Computed values

crystal, case, functional, remark, thermochemical threshold at 0 K [eV]
dissociative electron capture by gaseous SeOCl to give SeO⁻ and atomic chlorine, -, ωB97M-V//ωB97X-D3(BJ), not checked against measurements, 0.85
gas-phase dissociative electron attachment e⁻ + Ni(OMe)2 → Ni(OMe) + OCH3⁻, -, CCSD(T)//ωB97X-D3(BJ), not checked against measurements; spin-contaminated, 2.39
gas-phase dissociative ionization e⁻ + StBu → tBu⁺ + S + 2 e⁻, parent molecule: tert-butanethiyl radical, ωB97M-V//ωB97X-D3(BJ), not checked against measurements, 9.60
the gas-phase dissociative ionization e⁻ + WF5(OtBu) → WF5 + OtBu⁺ (rearranged) + 2 e⁻, -, r²SCAN-D4//ωB97X-D3(BJ), not checked against measurements, 10.22
HfCl(NH2)2⁻ formation through loss of neutral NH2 in DEA to gaseous HfCl(NH2)3, -, r²SCAN-D4//ωB97X-D3(BJ), not checked against measurements, 4.03
gas-phase electron-impact dissociative ionization CrS + e⁻ → Cr⁺ + S + 2e⁻, -, B2GP-PLYP-D3(BJ)//ωB97X-D3(BJ), not checked against measurements, 9.72
gas-phase dissociative ionization e⁻ + Se(NMe2)(OH) → Se(OH) + NMe2⁺ + 2 e⁻, -, ωB97M-V//ωB97X-D3(BJ), "not checked against measurements; a ground state's spin is unsure; the ion is taken intact, though it has a lower isomer", 11.03
gas-phase EI fragmentation pathway MoCl2(CO)2 + e⁻ → MoCl(CO)2 + Cl⁺ + 2e⁻, -, r²SCAN-D4//ωB97X-D3(BJ), not checked against measurements; a ground state's spin is unsure, 17.23
the gas-phase dissociative electron attachment e⁻ + Hf(OtBu)3 → Hf(OtBu)2 + OtBu⁻, -, ωB97M-V//ωB97X-D3(BJ), not checked against measurements, 3.11
electron-impact ion-pair formation from gas-phase ZnH(NH2) yielding ZnH⁺ and NH2⁻, -, ωB97M-V//ωB97X-D3(BJ), not checked against measurements, 10.78
gas-phase dissociative electron attachment e⁻ + MoO2(Me-amd) → MoO2 + Me-amd⁻, "Me-amd: N,N'-dimethylacetamidinato", ωB97M-V//ωB97X-D3(BJ), not checked against measurements, 3.40
gas-phase EI fragmentation pathway TiF2(OH)2 + e⁻ → TiF(OH)2 + F⁺ + 2e⁻, -, CCSD(T)//ωB97X-D3(BJ), not checked against measurements, 23.11